Computed values

When a gain peak (mostly the C-H stretch of CH3 bonded to O) in the infrared difference spectrum (after less before, reacting groups only, field normal to the surface, 20 cm-1 line width) of the step N-H* + Hf(OMe)4 → N-Hf(OMe)3* + MeOH on β-Si3N4(0001) surface terminated with 6.0 NH2 and 6.0 NH per nm² (1.5 nm² cell) is calculated with r2SCAN+rVV10 (remark: such values missed their lab check in r2SCAN+rVV10; the product may have lower forms), the ω_harm is 2978 cm⁻¹.
When the band of the Si-H stretch of SiH bonded to three Si (one mode per cell) at the reacting site after the step Si2H6(g) → Si2H5* + H* (at two bonded surface atoms (bare Si and bare Si)) on otherwise H-passivated (110) surface of Si (1.3 nm² cell) is calculated with GGA-PBEsol (remark: the product may have lower forms), the ω_harm is 2078 cm⁻¹.
We ran r2SCAN+rVV10 on the band of the bend of OH bonded to three Hf (mixed with the bend of OH bonded to two Hf; the higher in wavenumber of 2 such; one mode per cell) at the reacting site after the step O-H* + HfCl4 → O-HfCl3* + HCl on hydroxylated monoclinic HfO2(001), with 7.6 bridging OH per nm² (1.1 nm² cell) (remark: such values missed their lab check in r2SCAN+rVV10; the product may have lower forms) and found that its ω_harm is 784 cm⁻¹.
When the band of the bend of OH bonded to Si (mixed with the Si-O stretch of OH bonded to Si; motion of the slab's own bonds; the 2nd highest in wavenumber of 4 such; one mode per cell) at the reacting site before the step O-H* + Hf(NEtMe)4 → O-Hf(NEtMe)3* + HNEtMe on amorphous SiO2 with 4.1 OH/nm² (1.5 nm² cell) is calculated with GGA-PBEsol (remark: such values missed their lab check in r2SCAN+rVV10; one small patch, and a learned potential made the glass), the ω_harm is 1057 cm⁻¹.
We ran rev-vdW-DF2 on the band of the Ga-O stretch of OH bonded to Ga (the higher in wavenumber of 2 such; one mode per cell) on amorphous InGaZnO4 with 6.9 OH/nm² (1.2 nm² cell) (remark: such values missed their lab check in r2SCAN+rVV10; one small patch, and a learned potential made the glass) and found that its ω_harm is 640 cm⁻¹.
We ran RPBE at r2SCAN's lattice on the H–P complex (H_i–P_Si) in hafnon (HfSiO4) (charge 0, Cs symmetry, local vibrational mode: the 2nd highest of 6, a bend or wag of H across its bond to P) and found that its harmonic vibrational wavenumber is 1475 cm⁻¹.
We ran r2SCAN+rVV10 on a loss peak (mostly the O-H stretch of OH bonded to two Al; the lower in wavenumber of 2 such) in the infrared difference spectrum (after less before, reacting groups only, field normal to the surface, 20 cm-1 line width) of the step O-H* + SiMe2(NMe2)2 → O-SiMe2(NMe2)* + HNMe2 on hydroxylated α-Al2O3(0001), with 15.3 bridging OH per nm² (1.4 nm² cell) (remark: such values missed their lab check in r2SCAN+rVV10; the product may have lower forms) and found that its ω_harm is 3806 cm⁻¹.
When gaseous ZnBrI⁺ (doublet, cation of: bromoiodozinc) is calculated with ωB97X-D3(BJ), the harmonic vibrational wavenumber (mode 1 of 4, in increasing order) is 50 cm⁻¹, the harmonic vibrational wavenumber (mode 2 of 4, in increasing order) is 56 cm⁻¹, the harmonic vibrational wavenumber (mode 3 of 4, in increasing order) is 156 cm⁻¹ and the harmonic vibrational wavenumber (mode 4 of 4, in increasing order) is 390 cm⁻¹.
We ran RPBE at r2SCAN's lattice on the C–B complex (C_i–B_C) in 4H-SiC in P6_3mc (4H polytype, charge -1, Cs symmetry, local vibrational mode: the 2nd highest of 3 found about its light atoms) and found that its harmonic vibrational wavenumber is 1047 cm⁻¹.